DFT results

| Crystal | Space group | Case | Functional | Remark | Result | measured |
|---|---|---|---|---|---|---|
| Nb₂CN (11-20) | P3m1 | 8.1 Å thick film | PW91 | doubtful: it includes the strain energy of another functional's geometry | E_surf 1.47 J/m2 | - |
| chromium arsenide (CrAs) | - | film with its surfaces parallel to the (010) planes, roughly 7 Å in thickness, outermost As sites occupied by P | DFT-r2SCAN | - | net magnetization 1.50 μB per atom | - |
| GaBi₂SbS₆ | - | ultrathin sheet | DFT-PBEsol | doubtful | avg. distance from Ga to its 3 NNs 2.358 Å | - |
| ordered Sn₀.₅Si₀.₅O₂ (010) | Cmmm | 6.4 Å thick film | DFT-PBE | - | ionisation energy 7.49 eV | - |
| strontium cerate (SrCeO₃) | P3m1 | (11-20) surface, 3.9 Å thick film | DFT-PBE | - | E_surf 0.68 J/m2 | - |
| ZrHf₂CaBa₂O₉ | Amm2 | - | DFT-PBE | - | average volume per atom 14.7 Å³/atom | - |
| zirconium disulfide (ZrS₂) | P6₃/mmc | - | PBE+D3(BJ) | - | average volume per atom 21.5 Å³/atom | - |
| Re2SbS2 | P21/m | - | DFT-PBEsol | - | average volume per atom 18.0 Å³/atom | - |
| Al₄CuIr (11-20) | R-3m | 4.1 Å thick film | DFT-r2SCAN | - | D(E) averaged from about 0.2 eV below to about 0.2 eV above EF 0.634 states/eV per atom | - |
| β-cobalt (001) | - | 15.6 Å thick film | DFT-PBEsol | - | E_surf 2.92 J/m2 | Co (Fm-3m): mean surface energy = 2.282 J/m² (high temperature, near melting point) |
| cubic indium nitride (110) | - | 14.1 Å thick film | DFT-PBE | doubtful: it includes the strain energy of another functional's geometry | E_surf 1.29 J/m2 | - |
| L11 CuNi (11-20) | R-3m | 7.4 Å thick film | DFT (LDA) | - | D(E) averaged from about 0.2 eV below to about 0.2 eV above EF 1.192 states/eV per atom | - |
| ordered Sn₀.₇₅Si₀.₂₅O₂ | P2/m | - | DFT-PBE | - | density 6.227 g/cm³; average nearest-neighbor distance 1.957 Å; length of lattice vector a 4.653 Å; lattice constant b 3.123 Å; length of lattice vector c 9.401 Å; cell angle beta (conventional cell) 91.13 degrees | - |
| GaAl3As4 | P-3m1 | (11-20) surface, 9.3 Å film | DFT-PBEsol | - | D(E) averaged from about 0.2 eV below to about 0.2 eV above EF 0.351 states/eV per atom | - |
| NiPd₂IrGe₂ (100) | P4/nmm | 3.7 Å thick film | DFT-PBEsol | - | WF 4.98 eV | - |
| Sn₂GeSiO₈ | C2 | neutral oxygen-site vacancy (VO) (site 1 of 4), 24-atom simulation cell, with respect to the elemental phases | DFT-PBE | - | formation energy E_f 3.21 eV | - |